First-principles data

At the r2SCAN level, In3Te2S (P-3m1) shows a near-Fermi-level density of states (DOS, window half-width ≈ 0.2 eV) of 0.414 states/eV per atom.